First-principles data

compound	symmetry	system	method	remark	S (q = +2, from the q = +1 geometry)	effective mode energy in charge state +2, one-dimensional +2/+1 configuration coordinate [meV]	S (q = +1, from the q = +2 geometry)	effective mode energy in charge state +1, one-dimensional +2/+1 configuration coordinate [meV]
alpha-quartz SiO₂	P3₂21	Zr–S complex (Zr_{Si}–S_{O}), overall spin moment 0 μB when the defect charge is +2, 1 μB when it is +1, metastable arrangement when it is +1	HSE06	it has rearranged away from the named sites; a lower electronic state was found; one vibration describes it poorly; such values missed their lab check	75	34	190	18